GaSc2Te (Cmcm, no. 63)
functional: GGA-PBEsol
compression modulus: 74 GPa

Cu3SbSe4 (I-42m)
functional: r²SCAN
compression modulus: 65 GPa

Au2Pd3Y (P6/mmm, no. 191)
functional: r²SCAN
compression modulus: 143 GPa

Rh2UO6 (P42/mnm)
functional: r²SCAN
compression modulus: 224 GPa

L12 Ni3Ge (Pm-3m, no. 221)
functional: r²SCAN
compression modulus: 215 GPa

Ti8N5 (P-4m2, no. 115)
functional: GGA-PBEsol
compression modulus: 222 GPa

gray antimony (Sb)
functional: r²SCAN
compression modulus: 34 GPa
measured: bulk modulus 38 GPa (adiabatic, ultrasonics)

Ba2Zn3 (Immm)
functional: r2SCAN+rVV10
compression modulus: 28 GPa

CdHg4S5 (P3m1, no. 156)
functional: r2SCAN+rVV10
compression modulus: 62 GPa

MoCeO4 (C2/c, no. 15)
functional: r2SCAN+U
compression modulus: 164 GPa

RhBi24Sb7S48 (P1, no. 1)
functional: r2SCAN+rVV10
compression modulus: 25 GPa

Ni6SiB2 (Immm, no. 71)
functional: r²SCAN
compression modulus: 243 GPa

AgPd2Mg (I4/mmm, no. 139)
functional: r²SCAN
compression modulus: 124 GPa

FeSi-type BeAu
functional: r²SCAN
compression modulus: 160 GPa

Hf2Sr3O7 (Pbcn, no. 60)
functional: r2SCAN+rVV10
compression modulus: 146 GPa

K2AgP (Cmcm)
functional: r²SCAN
compression modulus: 25 GPa

In3Hg2Ag3Te8 (P-4, no. 81)
functional: r²SCAN
compression modulus: 41 GPa

Mg2Cu3Zn (P63/mmc)
functional: r2SCAN+rVV10
compression modulus: 101 GPa

Zr2YN3 (Immm, no. 71)
functional: r²SCAN
compression modulus: 230 GPa

SnAuCsS3 (C2/m, no. 12)
functional: r2SCAN+rVV10
compression modulus: 18 GPa

InY3 (P63/mmc, no. 194)
functional: r²SCAN
compression modulus: 51 GPa

Sb2Se (P-3m1)
functional: r2SCAN+rVV10
compression modulus: 36 GPa

Fe15O16 (P1, no. 1)
functional: r2SCAN+U
compression modulus: 152 GPa

SnMgLi (F-43m, no. 216)
functional: r²SCAN
compression modulus: 34 GPa